DFT results

[r²SCAN] tetragonal Cd4Zn2Al in I4/mmm, No. 139: volume = 20 Å³/atom
[PET-OMat-S (machine-learned potential)] V4MnOs5 in Amm2: volume = 14 Å³/atom